Calculated properties

In2TiO5 (space group Pnma) (temperature: 300, grain: 20, mass of: In, mass: 45.0) was studied in Boltzmann equation in r²SCAN, with In's mass set to 45, where its coherence fraction κC/(κP + κC) at room temperature from r2SCAN BTE calculations with one element's mass modified equals 18.31 %, its four-phonon scattering fraction for heat-carrying modes at room temperature from the Boltzmann transport equation with r2SCAN and an altered atomic mass for one element equals 6.1 %, its κ-weighted median phonon MFP at room temperature with mass substitution on one element (Boltzmann transport, r2SCAN meta-GGA) equals 36.1 nm, its κph,a (300 K, r2SCAN BTE, modified mass for one atomic species) equals 5.69 W m⁻¹ K⁻¹, its phonon thermal conductivity along the b axis at room temperature from r²SCAN Boltzmann transport calculations with the mass of one atomic species modified equals 7.18 W m⁻¹ K⁻¹ and its κph ∥ c (300 K, phonon BTE, DFT-r2SCAN, modified mass for one element) equals 5.38 W m⁻¹ K⁻¹.

A (100)-oriented surface of harmunite (CaFe2O4) was studied in r2SCAN, where its surface energy per unit area equals 1.23 J/m^2.

Within HISS, MgSn2O3 (space group Cmcm) is found to have a theoretical Eg (HISS) of 1.50 eV and an offset of the lowest direct gap above the band gap calculated with HISS of 0.39 eV.

CaIn2P2 (space group P6_3/mmc) was studied in G₀W₀@r²SCAN, with spin-orbit coupling where it matters, at 300 K, where its G0W0 hole density-of-states effective mass equals 0.46 m_0.

Experimentally, SnS (Pnma) has a cohesive energy of 682 kJ/mol (heats of formation). Experimentally, SnS (herzenbergite, Pnma) has a density of 5.197 g/cm³ (calculated from cell, X-ray). Within r²SCAN+rVV10, β-SnS is found to have a crystallographic density Dx of 5.25 g cm⁻³, a decomposition energy ΔEd (compound minus competing phases) of 23 meV per atom and an atomisation energy per atom of 3.77 eV per atom.

PbUO4 (space group Pbcm) was studied in HSE06, where its theoretical energy band gap equals 3.14 eV.

CdZn2O3 (space group Cc) was studied in HSE06, where its theoretical energy band gap equals 1.72 eV.

Within r2SCAN, TiPtZn2 (space group F-43m) is found to have a compression modulus of 162 GPa.

W2As2O9 (space group Cmce) was studied in r²SCANh, where its magnetic moment per atom equals 0.00 μB/atom.

τ-MnAl was studied in r2SCAN, where its G equals 83 GPa and its Young's modulus (Y) equals 193 GPa.

Within r²SCAN+rVV10, SbAs2Se6 (space group C2/c) is found to have a crystallographic density Dx of 5.43 g cm⁻³, a decomposition energy ΔEd (compound minus competing phases) of 111 meV per atom, an atomisation energy per atom of 2.84 eV per atom and a DOS(EF) of 0.28 per eV per atom.

Within Eliashberg theory (on r²SCAN's linear response, with PBEsol's spin-orbit correction), ScHf2N3 (space group P-3m1) is found to have a r2SCAN electronic specific heat coefficient γ, including any spin-orbit correction of 5.63 mJ/(mol K²), a Tc (anisotropic Eliashberg, r2SCAN, any SOC correction included) of 4.9 K, a λep of 0.59, a superconducting Tc within the isotropic approximation to Eliashberg theory of 4.4 K, a superconducting gap variation across the Fermi surface (r2SCAN, SOC-corrected where applicable) of 55 % and an intrinsic London penetration depth from r²SCAN, with any correction for spin-orbit coupling of 35 nm.

NaB3H8 (space group Pmn21) was studied in r²SCAN+rVV10, where its G equals 10 GPa and its Young's modulus (Y) equals 26 GPa.

Within strained cells' stresses (r²SCAN), SrCaSn (space group Pnma) (temperature: 300, bands: hse06, carriers: electrons, doping: 19) is found to have a P-wave modulus M as provided to AMSET of 61 GPa.

Within G₀W₀@r²SCAN, Na3Ag (space group Pmmn) is found to have an excited-electron lifetime at 2 eV from one-shot GW of 3.8 fs, an inelastic mean free path of electrons at 2 eV from one-shot GW of 2.6 nm, an inelastic mean free path of electrons at 5 eV from one-shot GW of 1.0 nm, a G0W0 quasiparticle lifetime of holes 2 eV below the Fermi level of 4.4 fs and a hole IMFP at 2 eV (G0W0) of 1.6 nm.

Li2Ta4O11 (space group R-3c) was studied in HSE06, of the electrons alone, at long wavelengths, where its linear birefringence equals 0.045 and its index of refraction (n) equals 2.083.

Zr3Pd4Ge4 (space group Immm) was studied in r2SCAN, where its magnetic moment per atom equals 0.00 μB/atom.

Within r²SCAN+rVV10, a (011)-oriented surface of (NO2)PtF6 (space group Cmmm) is found to have a surface energy per unit area of 0.26 J/m^2.

Within PBEsol, La4Bi2Te (space group I4/mmm) is found to have a magnetic moment per atom of 0.00 μB/atom.

A (012)-oriented surface of Ni3PdSi4 (space group P2_1/m) (spin polarisation off) was studied in r2SCAN, where its electron work function equals 4.78 eV.

The (10-12) surface of CoAs2O6 (space group P-31m) was studied in r2SCAN, where its surface energy per unit area equals 0.84 J/m^2.

Mg4Te3Se (space group P-4m2) was studied in an independent-particle absorption spectrum (r²SCAN+rVV10, shifted to HSE06's gap), where its theoretical energy of the absorption threshold above the fundamental gap equals 0.09 eV, its double refraction for 589 nm light equals 0.015 and its n(589 nm) equals 2.36.

Nb4NiBi2 (space group I4/mcm) was studied in revTPSS, where its crystallographic density Dx equals 10.39 g cm⁻³ and its DOS(EF) equals 0.90 per eV per atom.

ZnIn5S8 (space group F-43m) was studied in r2SCAN, where its theoretical energy band gap equals 0.00 eV.